crystal	case	functional	remark	result
the aqueous cleavage of the Ti-O bond of Ti(OH)3-OTi(OH)3 (a cluster model of TiO2) by H3PO4	3 further explicit waters, etchant at 1 mol/L, a path on which the metal first binds the new group	LC-ωPBE-D3(BJ)/SMD//B3LYP-D4	this method missed its lab check; rough, as its top isn't a saddle; B3LYP-D4 and ωB97M-V disagree, so the saddle may be misplaced; the metal has fewer neighbors than in many solids, so may react far more easily than its film; the metal may hold too few waters; ωB97M-V's barriers on metals are below measured ones; forms with a further bridge, which can be much lower, were left out	activation free energy at 25 °C (largest rise from the reactants or any earlier minimum) 40.9 kJ/mol; log10 of the Eyring rate constant per bond (s⁻¹) at 25 °C and 1 M etchant 5.6
aqueous PO(OH)2-OSi(OH)3 + H3PO4 reaction (P–O cleavage, cluster model of phosphosilicate glass)	3 further explicit waters, etchant at 1 mol/L, an alternative to the lowest path found, dissociative path	ωB97M-V/SMD//B3LYP-D4	this method missed its lab check; rough, as a constrained structure stands in for a saddle	activation free energy at 25 °C (largest rise from the reactants or any earlier minimum) 162.2 kJ/mol
solution-phase oxidation by HO2⁻ of the Ge–Si linkage in Ge(SiH3)(OH)2–SiH3 (a cluster mimicking SiGe, with water as solvent)	1 further explicit water, etchant at 1 mol/L, an alternative to the lowest path found, multistep oxidation	ωB97M-V/C-PCM//B3LYP-D4	this method missed its lab check; rough, as a constrained structure stands in for a saddle; with so few waters the separated reactants lie too high, so the etchant seems too reactive; ωB97M-V's barriers for Ge and SiGe are far above those from measured etch rates	activation free energy at 25 °C (largest rise from the reactants or any earlier minimum) 44.2 kJ/mol
the aqueous cleavage of the Si-Ge bond of SiH(GeH3)2-GeH3 (a cluster model of SiGe) by OH⁻	3 further explicit waters, etchant at 1 mol/L, associative path	ωB97M-V/SMD//B3LYP-D4	this method missed its lab check; ωB97M-V's barriers for Ge and SiGe are far above those from measured etch rates	activation free energy at 25 °C (largest rise from the reactants or any earlier minimum) 54.6 kJ/mol; log10 of the Eyring rate constant per bond (s⁻¹) at 25 °C and 1 M etchant 3.2; log10 k_Eyring (second order, per bond, k in L mol⁻¹ s⁻¹, dilute limit, 25 °C) 3.2
aqueous cleavage of the In-N bond of [In(OH)3-NH2]⁻ (a cluster model of InN in an alkali) by F⁻	3 further explicit waters, etchant at 1 mol/L, a path on which the metal first binds the new group	PBE0-D3(BJ)/SMD//B3LYP-D4	this method missed its lab check; continuum solvation is poor at so high a charge; the metal has fewer neighbors than in many solids, so may react far more easily than its film; the metal may hold too few waters; ωB97M-V's barriers on metals are below measured ones	activation free energy at 25 °C (largest rise from the reactants or any earlier minimum) 31.6 kJ/mol; log10 of the Eyring rate constant per bond (s⁻¹) at 25 °C and 1 M etchant 7.3
aqueous cleavage of the Si-Si bond of SiF-Si across the dimer of a nine-atom cage cut from Si(100) and capped with H (a cluster model of silicon) by HF	3 further explicit waters, etchant at 1 mol/L, associative path	ωB97M-V/C-PCM//B3LYP-D4	this method missed its lab check	activation free energy at 25 °C (largest rise from the reactants or any earlier minimum) 84.1 kJ/mol; log10 of the Eyring rate constant per bond (s⁻¹) at 25 °C and 1 M etchant -1.9
aqueous cleavage of the Si-O bond of Si-OH at a corner of the cube Si8O12, whose other corners bear H (a cluster model of SiO2) by HF2⁻	3 further explicit waters, etchant at 1 mol/L, associative path	r2SCAN-D4/SMD//B3LYP-D4	this method missed its lab check	activation free energy at 25 °C (largest rise from the reactants or any earlier minimum) 52.9 kJ/mol; log10 of the Eyring rate constant per bond (s⁻¹) at 25 °C and 1 M etchant 3.5
wet-chemical oxidation by aqueous HO2⁻ of the Si-Si bond of SiF2-Si on a Si(100)-like edge of a 10-atom Si cage cluster passivated with H	3 further explicit waters, etchant at 1 mol/L, an alternative to the lowest path found, multistep oxidation	ωB97M-V/SMD//B3LYP-D4	this method missed its lab check; rough, as a constrained structure stands in for a saddle	activation free energy at 25 °C (largest rise from the reactants or any earlier minimum) 34.1 kJ/mol
aqueous cleavage of the Si-N bond of SiF3-N(SiH3)2 (a cluster model of silicon nitride) by HO2⁻ (keeping its O-O bond)	3 further explicit waters, etchant at 1 mol/L, associative path	ωB97M-V/SMD//B3LYP-D4	this method missed its lab check; ωB97M-V's Si-N barriers are far below those from measured etch rates	effective activation Gibbs energy at 25 °C (maximum rise above the lowest preceding minimum, reactants and off-path minima included) 78.9 kJ/mol; log10 of the Eyring rate constant per bond (s⁻¹) at 25 °C and 1 M etchant -1.0
the aqueous cleavage of the Sn-O bond of Sn(CH3)(OH)2-OSn(OH)2CH3 (a cluster model of a tin-oxo resist) by Cl⁻	3 further explicit waters, etchant at 1 mol/L, a path on which the metal first binds the new group	PBE0-D3(BJ)/SMD//B3LYP-D4	this method missed its lab check; the metal has fewer neighbors than in many solids, so may react far more easily than its film; the metal may hold too few waters; ωB97M-V's barriers on metals are below measured ones; forms with a further bridge, which can be much lower, were left out	activation free energy at 25 °C (largest rise from the reactants or any earlier minimum) 26.4 kJ/mol; log10 of the Eyring rate constant per bond (s⁻¹) at 25 °C and 1 M etchant 8.2
B–O bond cleavage in BF2-OSi(OH)3 (a borosilicate glass cluster model) by OH⁻ in aqueous solution	3 further explicit waters, etchant at 1 mol/L, associative path	ωB97M-V/C-PCM//B3LYP-D4	this method missed its lab check; rough, as its top isn't a saddle	activation free energy at 25 °C (largest rise from the reactants or any earlier minimum) 102.6 kJ/mol; log10 of the Eyring rate constant per bond (s⁻¹) at 25 °C and 1 M etchant -5.2
HF-assisted hydrolysis of the Si–O bond in the SiO2 cluster model Si(OSiH3)F2-OSiH3 in aqueous solution	3 further explicit waters, etchant at 1 mol/L, an alternative to the lowest path found, associative path	ωB97M-V/SMD//B3LYP-D4	this method missed its lab check	activation free energy at 25 °C (largest rise from the reactants or any earlier minimum) 61.4 kJ/mol
aqueous Si-Ge oxidation by CH3CO3H (SiGe cluster model: SiH(GeH3)2-GeH3)	3 further explicit waters, etchant at 1 mol/L, an alternative to the lowest path found, one-step oxidation	ωB97M-V/SMD//B3LYP-D4	this method missed its lab check; ωB97M-V's barriers for Ge and SiGe are far above those from measured etch rates	activation free energy at 25 °C (largest rise from the reactants or any earlier minimum) 123.8 kJ/mol
aqueous-phase scission of the silicon–oxygen bond in Si(OH)3-OSi(OH)3 (a molecular model for SiO2) by HF	3 further explicit waters, etchant at 1 mol/L, associative path	LC-ωPBE-D3(BJ)/SMD//B3LYP-D4	this method missed its lab check	activation free energy at 25 °C (largest rise from the reactants or any earlier minimum) 59.5 kJ/mol; log10 of the Eyring rate constant per bond (s⁻¹) at 25 °C and 1 M etchant 2.4
wet-etch step in which aqueous HF2⁻ breaks the Si-H bond of the silicon model cluster SiH(SiH3)2-H	6 further explicit waters, etchant at 1 mol/L, associative path	ωB97M-V/SMD//B3LYP-D4	this method missed its lab check	activation free energy at 25 °C (largest rise from the reactants or any earlier minimum) 84.9 kJ/mol; log10 of the Eyring rate constant per bond (s⁻¹) at 25 °C and 1 M etchant -2.1; log10 k_Eyring (second order, per bond, k in L mol⁻¹ s⁻¹, dilute limit, 25 °C) -2.1
aqueous cleavage of the P-O bond of [P(O)(OH)2-OP(O)2(OH)]⁻ by water	3 further explicit waters, in pure water, direct path with no adduct	LC-ωPBE-D3(BJ)/SMD//B3LYP-D4	this method missed its lab check	activation free energy at 25 °C (largest rise from the reactants or any earlier minimum) 128.5 kJ/mol; log10 of the reaction rate per bond in 1/s from the Eyring equation for pure water at 25 °C -9.7
NH3-assisted hydrolysis of the Al–N bond in the AlN cluster model Al(OH)2(H2O)-NHAl(OH)2(H2O) in aqueous solution	3 further explicit waters, etchant at 1 mol/L, hydrolysis	ωB97M-V/C-PCM//B3LYP-D4	this method missed its lab check; the metal has fewer neighbors than in many solids, so may react far more easily than its film; the metal may hold too few waters; ωB97M-V's barriers on metals are below measured ones; forms with a further bridge, which can be much lower, were left out	activation free energy at 25 °C (largest rise from the reactants or any earlier minimum) 43.8 kJ/mol; log10 of the Eyring rate constant per bond (s⁻¹) at 25 °C and 1 M etchant 5.1
Si–O bond cleavage in the low-k organosilicate cluster model Si(CH3)3–OSiH3 by F⁻ with NH4⁺ in aqueous solution	3 further explicit waters, etchant at 1 mol/L, its parts already together, an alternative to the lowest path found, direct path with no adduct	r2SCAN-D4/SMD//B3LYP-D4	this method missed its lab check	activation free energy at 25 °C (largest rise from the reactants or any earlier minimum) 84.4 kJ/mol
the aqueous cleavage of the Si-O bond of SiF3-OSi(OH)F2 (a cluster model of SiO2) by OH⁻	3 further explicit waters, etchant at 1 mol/L, associative path	ωB97M-V/C-PCM//B3LYP-D4	this method missed its lab check	activation free energy at 25 °C (largest rise from the reactants or any earlier minimum) 63.7 kJ/mol; log10 of the Eyring rate constant per bond (s⁻¹) at 25 °C and 1 M etchant 1.6
aqueous-phase scission of the germanium–silicon bond in GeH2(SiH3)-SiH3 (a molecular model for SiGe) by NH3	3 further explicit waters, etchant at 1 mol/L, direct path with no adduct	LC-ωPBE-D3(BJ)/SMD//B3LYP-D4	this method missed its lab check; ωB97M-V's barriers for Ge and SiGe are far above those from measured etch rates	activation free energy at 25 °C (largest rise from the reactants or any earlier minimum) 180.2 kJ/mol; log10 of the Eyring rate constant per bond (s⁻¹) at 25 °C and 1 M etchant -18.8
HF-mediated Si–N bond breaking with H3O⁺ participation in the Si(OH)2F-NHSiH3 cluster model of SiN_x in aqueous media	3 further explicit waters, etchant at 1 mol/L, its parts already together, associative path	LC-ωPBE-D3(BJ)/SMD//B3LYP-D4	this method missed its lab check; ωB97M-V's Si-N barriers are far below those from measured etch rates	activation free energy at 25 °C (largest rise from the reactants or any earlier minimum) 41.4 kJ/mol; base-10 logarithm of the per-bond Eyring rate in s⁻¹ at 25 °C and a pre-associated etchant concentration of 1 mol L⁻¹ 5.5
the aqueous cleavage of the Si-Ge bond of SiH3-GeH3 (a cluster model of SiGe) by HF	3 further explicit waters, etchant at 1 mol/L, an alternative to the lowest path found, associative path	ωB97M-V/SMD//B3LYP-D4	this method missed its lab check; rough, as a constrained structure stands in for a saddle; ωB97M-V's barriers for Ge and SiGe are far above those from measured etch rates	activation free energy at 25 °C (largest rise from the reactants or any earlier minimum) 88.2 kJ/mol
the aqueous cleavage of the Zr-O bond of Zr(OH)3-OZr(OH)3 (a cluster model of ZrO2) by F⁻	3 further explicit waters, etchant at 1 mol/L, an alternative to the lowest path found, a path on which the metal first binds the new group	ωB97M-V/SMD//B3LYP-D4	this method missed its lab check; the metal has fewer neighbors than in many solids, so may react far more easily than its film; the metal may hold too few waters; ωB97M-V's barriers on metals are below measured ones; forms with a further bridge, which can be much lower, were left out	activation free energy at 25 °C (largest rise from the reactants or any earlier minimum) 53.9 kJ/mol
aqueous oxidation of the Si-C bond of SiF3-CH3 (a cluster model of a low-k organosilicate) by peracetic acid	3 further explicit waters, etchant at 1 mol/L, multistep oxidation	ωB97M-V/SMD//B3LYP-D4	this method missed its lab check; probably too high, as this functional overestimates saddles with a long O-O bond	activation free energy at 25 °C (largest rise from the reactants or any earlier minimum) 138.8 kJ/mol; log10 of the Eyring rate constant per bond (s⁻¹) at 25 °C and 1 M etchant -11.5; log10 k_Eyring (second order, per bond, k in L mol⁻¹ s⁻¹, dilute limit, 25 °C) -11.5
reaction in water of the HF2⁻ anion with the silicon nitride model compound Si(NHSiH3)(NH2)2-NH2 to break the Si–N bond	3 further explicit waters, etchant at 1 mol/L, an alternative to the lowest path found, associative path	ωB97M-V/SMD//B3LYP-D4	this method missed its lab check; ωB97M-V's Si-N barriers are far below those from measured etch rates	activation free energy at 25 °C (largest rise from the reactants or any earlier minimum) 34.4 kJ/mol
aqueous cleavage of the Si-Ge bond of Si(OSiH3)(GeH3)2-GeH3 (a cluster model of SiGe under its native oxide) by F⁻	3 further explicit waters, etchant at 1 mol/L, an alternative to the lowest path found, associative path	ωB97M-V/SMD//B3LYP-D4	this method missed its lab check; rough, as a constrained structure stands in for a saddle; ωB97M-V's barriers for Ge and SiGe are far above those from measured etch rates	activation free energy at 25 °C (largest rise from the reactants or any earlier minimum) 64.5 kJ/mol
the aqueous oxidation of the Si-H bond of SiH2(SiH3)-H (a cluster model of silicon) by peracetic acid	3 further explicit waters, etchant at 1 mol/L, multistep oxidation	PBE0-D3(BJ)/SMD//B3LYP-D4	this method missed its lab check	activation free energy at 25 °C (largest rise from the reactants or any earlier minimum) 126.7 kJ/mol; log10 of the Eyring rate constant per bond (s⁻¹) at 25 °C and 1 M etchant -9.4
aqueous cleavage of the Si-O bond of SiF-O at a corner of the cage Si4O6, whose other corners bear H (a cluster model of SiO2) by HF	3 further explicit waters, etchant at 1 mol/L, associative path	ωB97M-V/SMD//B3LYP-D4	this method missed its lab check	activation free energy at 25 °C (largest rise from the reactants or any earlier minimum) 37.7 kJ/mol; log10 of the Eyring rate constant per bond (s⁻¹) at 25 °C and 1 M etchant 6.2; log10 k_Eyring (second order, per bond, k in L mol⁻¹ s⁻¹, dilute limit, 25 °C) 6.2
aqueous cleavage of the Si-H bond of Si(BH3⁻)(SiH3)(OH)-H (a cluster model of silicon with boron) by OH⁻	3 further explicit waters, etchant at 1 mol/L, associative path	ωB97M-V/C-PCM//B3LYP-D4	this method missed its lab check; continuum solvation is poor at so high a charge	activation free energy at 25 °C (largest rise from the reactants or any earlier minimum) 74.6 kJ/mol; log10 of the Eyring rate constant per bond (s⁻¹) at 25 °C and 1 M etchant -0.3
aqueous cleavage of the Si-N bond of SiH2(NH2)-NHSiH3 (a cluster model of hydrogen-rich nitride or polysilazane) by F⁻	3 further explicit waters, etchant at 1 mol/L, an alternative to the lowest path found, associative path	r2SCAN-D4/SMD//B3LYP-D4	this method missed its lab check; rough, as a constrained structure stands in for a saddle; ωB97M-V's Si-N barriers are far below those from measured etch rates	activation free energy at 25 °C (largest rise from the reactants or any earlier minimum) 62.4 kJ/mol
Si cluster model Si(SiH3)F2-H undergoing Si-H oxidation by peroxyacetic acid in water	3 further explicit waters, etchant at 1 mol/L, multistep oxidation	PBE0-D3(BJ)/SMD//B3LYP-D4	this method missed its lab check	activation free energy at 25 °C (largest rise from the reactants or any earlier minimum) 57.3 kJ/mol; log10 of the Eyring rate constant per bond (s⁻¹) at 25 °C and 1 M etchant 2.8
Si–Si bond scission in Si(SiH3)2(OH)-SiH3 (Si cluster model) by aqueous F⁻ in the presence of NH4⁺	3 further explicit waters, etchant at 1 mol/L, its parts already together, an alternative to the lowest path found, direct path with no adduct	PBE0-D3(BJ)/SMD//B3LYP-D4	this method missed its lab check; rough, as a constrained structure stands in for a saddle	activation free energy at 25 °C (largest rise from the reactants or any earlier minimum) 83.8 kJ/mol